DFT results

ZrCu4Zn (F-43m, No. 216) / r2SCAN / calculated E_gap: 0.00 eV